{"compound": "monoclinic Y₂TaNbO₈", "space_group": "No. 5", "method": "PBEsol", "remark": "doubtful", "shortest Nb–neighbor distance in the first coordination shell [angstrom]": 1.851}
{"compound": "monoclinic ordered Ta₀.₇₅Nb₀.₂₅C", "space_group": "No. 12", "method": "r2SCAN", "shortest Nb–neighbor distance in the first coordination shell [angstrom]": 2.250, "distance from Nb to its farthest first-shell neighbor [angstrom]": 2.251}
{"compound": "monoclinic ZrNbRu₂Si₂", "space_group": "No. 6", "method": "r2SCAN", "shortest Nb–neighbor distance in the first coordination shell [angstrom]": 2.662, "distance from Nb to its farthest first-shell neighbor [angstrom]": 3.411}
{"compound": "monoclinic NbW₆", "space_group": "No. 12", "method": "PBE", "shortest Nb–neighbor distance in the first coordination shell [angstrom]": 2.767, "distance from Nb to its farthest first-shell neighbor [angstrom]": 2.803}
{"compound": "monoclinic Nb₂VN₃", "space_group": "No. 12", "method": "r2SCAN", "shortest Nb–neighbor distance in the first coordination shell [angstrom]": 2.103, "distance from Nb to its farthest first-shell neighbor [angstrom]": 2.249}
{"compound": "monoclinic NbWRu₂O₈", "space_group": "No. 10", "method": "PBE", "shortest Nb–neighbor distance in the first coordination shell [angstrom]": 2.002, "distance from Nb to its farthest first-shell neighbor [angstrom]": 2.013}
{"compound": "monoclinic ordered Nb₀.₂₅Ta₀.₇₅P", "space_group": "No. 6", "method": "PBE", "shortest Nb–neighbor distance in the first coordination shell [angstrom]": 2.498, "distance from Nb to its farthest first-shell neighbor [angstrom]": 2.695}
{"compound": "Nb4AsP3", "space_group": "C2", "method": "PBEsol", "shortest Nb–neighbor distance in the first coordination shell [angstrom]": 2.508, "distance from Nb to its farthest first-shell neighbor [angstrom]": 2.573}
{"compound": "monoclinic TaNbN", "space_group": "No. 8", "method": "PBEsol", "shortest Nb–neighbor distance in the first coordination shell [angstrom]": 2.143, "distance from Nb to its farthest first-shell neighbor [angstrom]": 2.155}
{"compound": "monoclinic Nb₃WNi₄Si₄", "space_group": "No. 6", "method": "PBEsol", "shortest Nb–neighbor distance in the first coordination shell [angstrom]": 2.613, "distance from Nb to its farthest first-shell neighbor [angstrom]": 3.364}
{"compound": "orthorhombic TiNbCo₄", "space_group": "No. 51", "system": "biaxial ε∥ = +2.4%, (010) plane", "method": "PBEsol", "remark": "doubtful", "shortest Nb–neighbor distance in the first coordination shell [angstrom]": 2.724}
{"compound": "tetragonal Sr₂AlNbO₆ (strontium aluminum niobate)", "space_group": "No. 123", "system": "biaxial ε∥ = -0.8%, (001) plane", "method": "LDA", "remark": "doubtful", "shortest Nb–neighbor distance in the first coordination shell [angstrom]": 1.929, "distance from Nb to its farthest first-shell neighbor [angstrom]": 1.947}
{"compound": "monoclinic NbWMo₂", "space_group": "No. 10", "method": "PBE", "shortest Nb–neighbor distance in the first coordination shell [angstrom]": 2.771, "distance from Nb to its farthest first-shell neighbor [angstrom]": 2.784}
{"compound": "monoclinic ZrTa₂Nb₃N₆", "space_group": "No. 8", "method": "PBEsol", "shortest Nb–neighbor distance in the first coordination shell [angstrom]": 2.169, "distance from Nb to its farthest first-shell neighbor [angstrom]": 2.227}
{"compound": "monoclinic ZrTi₂NbSi₈", "space_group": "No. 6", "method": "r2SCAN", "shortest Nb–neighbor distance in the first coordination shell [angstrom]": 2.650, "distance from Nb to its farthest first-shell neighbor [angstrom]": 2.910}
{"compound": "monoclinic TaNbAs₂P₂", "space_group": "No. 8", "method": "PBEsol", "shortest Nb–neighbor distance in the first coordination shell [angstrom]": 2.562, "distance from Nb to its farthest first-shell neighbor [angstrom]": 3.306}